Computed values

formula & space group & system & method & remark & result \\
\hline
Si (silicon) & - & hydrogen–zinc defect pair (H_i–Zn_Si), 0 charge state, slightly distorted from Cs to C1 symmetry & r2SCAN meta-GGA & - & bond length r(H–Si) at the defect centre (64-site cell, one-point Brillouin-zone sampling) 1.497 angstrom; total spin magnetic moment 1 Bohr magnetons \\
4H-SiC & P63mc & Cl on C's site next to interstitial H, 4H polytype, charge -1, C1 but nearly Cs symmetry & RPBE at r²SCAN's lattice & - & smallest bond length r(H–Si) at the defect centre 1.510 angstrom \\
Si2N2O & Cmc21 & F on O's site next to interstitial H, charge -2, C1 symmetry & RPBE at r²SCAN's lattice & the structure may be metastable in r2SCAN & length of the defect's H-Si bond 1.567 angstrom; length of the defect's F-Si bond 1.771 angstrom \\